scalar-relativistic MP2 run on two-atom system of uncharged H and O in free space, lowest state found, head-on (180° c.m. scattering), c.m. energies (remark: not checked against measurements) finished: distance of closest approach (at 1000 eV) = 0.0765 Å
scalar-relativistic Hartree-Fock run on two-atom system of uncharged Be and Na in free space, lowest state found, head-on (180° c.m. scattering), c.m. energies (remark: not checked against measurements) finished: distance of closest approach (at 1 eV) = 2.137 Å, distance of closest approach (at 3 eV) = 1.729 Å, distance of closest approach (at 10 eV) = 1.175 Å, distance of closest approach (at 30 eV) = 0.836 Å, distance of closest approach (at 100 eV) = 0.586 Å, distance of closest approach (at 300 eV) = 0.3905 Å